VCrMnGa (space group F-43m) | DFT (r2SCAN) (remark: metallic, and in good metals electrons carry most of the heat) | B/G ratio 1.27 | longitudinal acoustic velocity 6.09 km/s | S-wave velocity V_S 3.78 km/s | mean sound speed 4.16 km/s | T_D 527 K | κ_L,min 1.4 W/(m·K)
Na2Er2B2TeO10 (space group P2_1/c) | DFT (r2SCAN) | energy offset between the first and second valence bands 0.00 eV